Calculated properties

When a Ga-on-As substitution in hexagonal Ba2Au2SnAs (P-6m2) (1 in 4) is calculated with r2SCAN+SOC (remark: doubtful: it includes the strain energy of another functional's geometry), the substitutional energy is 1.22 eV.